Calculated properties

1. gaseous CrOBr⁺, triplet, cation of: bromooxochromium: ωB97X-D3(BJ) (remark: a ground state's spin is unsure) charge on the Cr atom from Hirshfeld population analysis (HPA) 1.06 e, charge on the O atom from Hirshfeld population analysis (HPA) -0.11 e, charge on the Br atom from Hirshfeld population analysis (HPA) 0.05 e, Hirshfeld ρ$_s$(Cr) 2.27, Hirshfeld ρ$_s$(O) -0.32, Hirshfeld ρ$_s$(Br) 0.05
2. gaseous CrO2F2, name: difluorodioxochromium: ωB97X-D3(BJ) charge on the Cr atom from Hirshfeld population analysis (HPA) 0.89 e, Hirshfeld partial charge on each oxygen atom -0.23 e, Hirshfeld partial charge on each fluorine atom -0.22 e